Simulation summary

BiSbSe2Te, sheet, two layers, parallel, Se over Se
functional: PBE+D3(BJ)
binding energy of the two layers: 0.223 J/m²

Bi2Te3, free-standing 2D crystal, 2L, parallel orientation, Te eclipsing Te
functional: SevenNet-0+D3(BJ) (machine-learned potential)
binding energy of the two layers: 0.274 J/m²